Calculated properties

| compound | system | theory | r(La-H) (center to ligand) [Å] | r(La-N) [Å] | hydrogen–lanthanum–hydrogen angle [degrees] | θ(H–La–N) [degrees] |
|---|---|---|---|---|---|---|
| gaseous LaH2(NH2) | name: amidodihydridolanthanum | ωB97X-D3(BJ) | 2.160 | 2.268 | 119 | 115 |